Computed values

Calculations on Cs₄Zn₃CdAs₄ (cesium zinc cadmium arsenide) [No. 121] with HSE06 yield a formation energy of -0.48 eV atom⁻¹.

Calculations on Pb substituting for Tl in Tl2PdHgCl6 [C2/m] (1 in 6) with HSE12s yield a calculated widest DOS gap near the Fermi level EF of 1.772 eV, a calculated energy separation between the highest filled and lowest empty states of 0.204 eV, a total spin moment per cell of 1 Bohr magnetons and a maximum local spin moment of 0.406 Bohr magnetons.

Calculations on La12AlSn3 [P4/mmm] with OFR2 yield a density of electronic states g(E) within roughly 0.4 eV on either side of the Fermi level of 1.219 states/eV per atom.

With PBEsol, we obtain for Ni₅PdFe₂ intermetallic [No. 139] an atomic volume of 11.2 A^3/atom.

With LDA, we obtain for SrGe₂I₃Br₃ [No. 8] (remark: doubtful: it includes the strain energy of another functional's geometry) a formation energy of -1.24 eV atom⁻¹.

Calculations on a film with its surfaces parallel to the (100) planes of CaAgCuSi₂ (calcium silver copper silicide) (roughly 8 angstroms thick) with r2SCAN (remark: doubtful: the k-mesh, or the interpolation on it, may be too coarse) yield a work function of 3.99 eV.

With OFR2, we obtain for Au substituting for Pt (9-fold site) in HfPtAl [P-62c] (1 in 12) a density of electronic states g(E) within roughly 0.4 eV on either side of the Fermi level of 0.371 states/eV per atom.

Calculations on ZrTiAs2TeSe [Imm2] with RPA@r2SCAN yield an energy relative to the composition-weighted average of ZrTiAs₂Te₂ and ZrTiAs₂Se₂ in their Imm2 forms of 27.97 meV atom⁻¹.

With r2SCAN, we obtain for the point defect Te_S in CdHg₂SSe₂ [No. 8] (substitution level 1/6) an energy of substitution of 0.46 eV.

Calculations on RuCo2Ni3Al6 [Pmm2] with SCAN yield a density of electronic states g(E) within roughly 0.4 eV on either side of the Fermi level of 0.326 states/eV per atom, a spin polarization P close to the Fermi level of 14.30 % and a maximum local spin moment of 0.947 Bohr magnetons.

Calculations on the (112̄0) ZnAl₄As₄Se surface [No. 160] (8.0 Å thick) with HSE06 yield a calculated VBM–CBM gap of 1.96 eV.

Calculations on Ni₄Pt₄Cu intermetallic [No. 139] with EAM (force field) yield an atomic volume of 12.4 A^3/atom.

With vdW-DF-C09, we obtain for IrSn₂ intermetallic [No. 225] a density of electronic states g(E) within roughly 0.4 eV on either side of the Fermi level of 0.450 states/eV per atom.

With HISS, we obtain for the (010) Ag₂TeS₂Se surface [No. 36] (12.6 Å thick) an IP of 6.54 eV.

Calculations on MnFePtNi3 [P4mm] with vdW-DF-cx yield a density of electronic states g(E) within roughly 0.2 eV on either side of the Fermi level of 1.376 states/eV per atom, a spin polarization P close to the Fermi level of -17.29 % and a maximum local spin moment of 3.010 Bohr magnetons.

Calculations on In₄Sb₄Se₃S [No. 8] with OFR2 yield a CBM effective mass of 0.40 m0.

With r2SCAN+SOC, we obtain for Au substituting for Ag in HfZrAg [P4/nmm] (1 in 8) a density of electronic states g(E) within roughly 0.4 eV on either side of the Fermi level of 0.892 states/eV per atom.

With PBEsol+SOC, we obtain for FeRu₄Co₄Ni intermetallic [No. 83] a calculated VBM–CBM gap of 0.00 eV.

Calculations on the point defect Zr_Nb (site 2 of 4) in TiTaNb₆ intermetallic [No. 38] (substitution level 1/24) with PBEsol yield an energy of substitution of 0.35 eV.

With PET-OMAD-S (machine-learned potential), we obtain for AlB2As2Sb [P3m1] an atomic volume of 18.1 A^3/atom.

Calculations on Ag7Cu2 [R-3] with PBEsol (remark: doubtful) yield a density of electronic states g(E) within roughly 0.4 eV on either side of the Fermi level of 0.242 states/eV per atom.

With BEEF-vdW, we obtain for V3MnGa2C2 [P3m1] a density of electronic states g(E) within roughly 0.4 eV on either side of the Fermi level of 0.639 states/eV per atom, a spin polarization P close to the Fermi level of 5.52 % and a maximum local spin moment of 1.753 Bohr magnetons.

Calculations on a film with its surfaces parallel to the (0001) planes of Ag₃Cu intermetallic (approx. thickness 9 Å, Au instead of the outermost Ag) with HSE06 yield a work function of 4.82 eV.

With r2SCAN, we obtain for a neutral Li interstitial in HfZr3O8 [I-42m] (24-atom cell) a reflectivity at 589 nm of 12.76 %, an index of refraction at 589 nm of 2.098, an extinction coefficient at 589 nm of 0.149, an index of refraction at 193 nm of 2.838 and an extinction coefficient at 193 nm of 0.787.

With r2SCAN, we obtain for RbAgBr3 [I4/m] a density of electronic states g(E) within roughly 0.4 eV on either side of the Fermi level of 0.239 states/eV per atom.

With r2SCAN+D3(BJ), we obtain for a freestanding sheet of In₃Ga₃Se₄Te₂ [No. 8] (2L) an energy of cleavage of 0.25 J m⁻².

Calculations on PdRuF₆ (palladium ruthenium fluoride) [No. 148] with optB88-vdW yield a density of electronic states g(E) within roughly 0.2 eV on either side of the Fermi level of 1.035 states/eV per atom, a spin polarization P close to the Fermi level of 19.45 % and a maximum local spin moment of 1.044 Bohr magnetons.

Calculations on CaYRhGa intermetallic [No. 38] with HSE12s yield a calculated VBM–CBM gap of 0.00 eV.

With HSE06, we obtain for the (100) surface of K2NaTiOF5 [I4mm] (8.8 Å film) a surface energy of 0.40 J m⁻².

Calculations on the neutral point defect V_Cs in Cs₂TcCl₄I₂ [No. 139] (36 atoms/cell) with LAK yield a density of electronic states g(E) within roughly 0.4 eV on either side of the Fermi level of 0.891 states/eV per atom.

With HSE12, we obtain for the point defect Zr_Pt in diplatinum silicide [No. 139] (substitution level 1/16) a density of electronic states g(E) within roughly 0.4 eV on either side of the Fermi level of 0.302 states/eV per atom.

Calculations on a sheet of WOF3 [Cmcm] (2 layers) with rVV10 yield a work function of 5.87 eV.